{"compound": "brucite (Mg(OH)₂)", "method": "r2SCAN+D4", "remark": "the highest of several in any direction", "LO phonon frequency at Γ [cm-1]": 3857}
{"compound": "Na₂Ti₃O₇", "space_group": "P2₁/m", "method": "PBE0", "remark": "the highest of several in any direction", "LO phonon frequency at Γ [cm-1]": 982}
{"compound": "orthorhombic TbMnO₃", "method": "PBEsol", "remark": "the highest of several in any direction", "LO phonon frequency at Γ [cm-1]": 675}
{"compound": "Ag₂WO₄", "space_group": "Pnn2", "method": "HSE06", "remark": "the highest of several in any direction", "LO phonon frequency at Γ [cm-1]": 927}
{"compound": "ilmenite NiTiO₃", "method": "revPBE", "remark": "the highest of several in any direction", "LO phonon frequency at Γ [cm-1]": 679}
{"compound": "Sc3CrO6", "space_group": "R-3", "method": "B3LYP", "remark": "the highest of several in any direction", "LO phonon frequency at Γ [cm-1]": 733}
{"compound": "tetragonal Na₃SbS₄", "space_group": "P-42₁c", "method": "PBEsol", "remark": "the highest of several in any direction", "LO phonon frequency at Γ [cm-1]": 387}
{"compound": "cubic BaZrO₃", "space_group": "Pm-3m", "method": "LDA", "remark": "the highest of several", "LO phonon frequency at Γ [cm-1]": 714}
{"compound": "rock-salt LaS", "method": "rVV10", "remark": "the same as its TO mode, since it is a metal in this method", "LO phonon frequency at Γ [cm-1]": 251}
{"compound": "delafossite CuInO₂", "method": "RPBE", "remark": "the highest of several in any direction", "LO phonon frequency at Γ [cm-1]": 639}
{"compound": "Ba₂CuTeO₆", "space_group": "C2/m", "method": "HSE06", "remark": "the highest of several in any direction", "LO phonon frequency at Γ [cm-1]": 747}
{"compound": "wurtzite BeO", "space_group": "P63mc", "method": "HSE06", "remark": "the highest of several in any direction", "LO phonon frequency at Γ [cm-1]": 1120, "measured": "zone-centre LO phonon 32.7 THz, or 1090 cm⁻¹"}